Calculated properties

We ran DFT-r2SCAN on interstitial H in amorphous In-Ga-Sn oxide (In:Ga:Sn = 4:1:1) (remark: a learned potential made the glass; not checked against measurements; the RPA puts such levels lower in energy; some of its traps are shallow in r2SCAN, and may ionise in a larger cell) and found that its standard deviation over samples of the +1/-1 transition level, between each charge's most stable site is 0.23 eV.